Simulation summary

When Ga₂AlBSb₄ (space group P3m1) is calculated with DFT (PBEsol) (remark: without LO-TO splitting), the highest zone-center phonon frequency is 517 cm-1.